When cesium hexafluorotitanate(IV) (Cs2TiF6) (P-3m1) is calculated with DFT (r2SCAN), the zz component of the Cs electric-field-gradient tensor in its principal axis system is 1.86 ×10²¹ V/m², the EFG asymmetry (Cs) is 0.00, the Cs NQCC (absolute value) is 0.155 MHz, the highest-frequency Cs NQR line is 0.033 MHz, the zz component of the Ti electric-field-gradient tensor in its principal axis system is 1.15 ×10²¹ V/m² and the EFG asymmetry (Ti) is 0.00. When intermetallic MnFe3 (P-6m2) is calculated with DFT (r2SCAN), the 400–700 nm absorption cross section per volume of a sphere in water in the small-particle limit is 15 μm²/μm³ and the 700–1350 nm absorption cross section per volume of a sphere in water in the small-particle limit is 6.5 μm²/μm³. We ran r²SCAN+rVV10 shifted to the HSE06 gap on LiBaTmTe3 (Cmcm) and found that its na(589 nm) is 3.11, its RI at 589 nm (along b) is 2.87 and its refractive index n in the crystallographic c direction at λ = 589 nm is 2.91. We ran DFT (r2SCAN) on ScRuIrSn (F-43m) and found that its distance between the nearest ruthenium and tin atoms is 2.76 Å, its distance between the nearest scandium and iridium atoms is 2.76 Å and its distance between the nearest scandium and ruthenium atoms is 2.76 Å.